DFT-r2SCAN run on zinc blende aluminium arsenide, point defect Cr_i (remark: a lower state may be missing) finished: unpaired-electron count n_unp at a net charge of +2 = 4, unpaired-electron count n_unp at a net charge of +1 = 5, Cr local moment for q = +2 (PAW sphere) = 3.29 μB, Cr local moment for q = +1 (PAW sphere) = 3.53 μB